HfMo₂CrN₄ in Pm, neutral Va_{N} (site 4 of 8), 32-atom cell, from the pure elements by r2SCAN -> formation energy E_f 2.36 eV
WPt6Zn in P4/mmm, neutral W vacancy, 32-atom cell, from the pure elements by r²SCAN+SOC (remark: doubtful: it includes the strain energy of another functional's geometry) -> formation energy E_f 0.79 eV
TaNb₄Ge₃ in C2/c, neutral Nb_{Ge} (next to 8 Nb and 2 Ta), 32-atom cell, from the pure elements by HSE06 (remark: doubtful: it includes the strain energy of another functional's geometry) -> formation energy E_f 2.45 eV
Y₈SiBi₃Te₄ in R3̄m, neutral Y_{Te} (site 1 of 2), 32-atom cell, from the pure elements by r2SCAN -> formation energy E_f 5.61 eV
Ti6ZnBi in Pm-3, neutral Zn-on-Bi antisite, 32-atom cell, from the pure elements by HSE06 (remark: doubtful: it includes the strain energy of another functional's geometry) -> formation energy E_f 0.17 eV
La₂Ir₂Ni in C2/m, neutral Va_{Ir}, 30-atom cell, from the pure elements by PBEsol -> formation energy E_f 1.79 eV
Li₂SrAsH in Cmcm, neutral Va_{Sr}, 40-atom cell, from the pure elements by HSE06 (remark: doubtful: it includes the strain energy of another functional's geometry) -> formation energy E_f 4.05 eV
YPtSi₂ in P2₁/m, neutral Va_{Si} (4-fold site), 32-atom cell, from the pure elements by r2SCAN -> formation energy E_f 1.37 eV
Mg₃Si₂ in P4/mbm, neutral Krᵢ, 40-atom cell, Si-rich by r2SCAN (remark: doubtful) -> formation energy E_f 4.43 eV
NbRu₂Fe in P4/mmm, neutral Va_{Ru}, 32-atom cell, from the pure elements by LDA -> formation energy E_f 1.70 eV
BaPtGa3 in I4mm, neutral Ga-on-Pt antisite, 25-atom cell, from the pure elements by MS0 (remark: doubtful: it includes the strain energy of another functional's geometry) -> formation energy E_f 0.94 eV
CoFe in P-6m2, neutral Co vacancy, 36-atom cell, Co-rich by r²SCAN+rVV10 (remark: doubtful: it includes the strain energy of another functional's geometry) -> formation energy E_f 1.68 eV
Yb₂CdS₄ in I4₁/amd, neutral Va_{S}, 28-atom cell, from the pure elements by PBEsol -> formation energy E_f 1.12 eV
indium titanate in Cmcm, neutral Oᵢ, 48-atom cell, from the pure elements by PBEsol -> formation energy E_f 0.81 eV
MnPt3O6 in Cmmm, neutral O interstitial, 30-atom cell, from the pure elements by PBEsol (remark: not the ground state) -> formation energy E_f 2.25 eV
US2O9 in P-1, neutral Cu interstitial, 24-atom cell, from the pure elements by PBEsol -> formation energy E_f 1.02 eV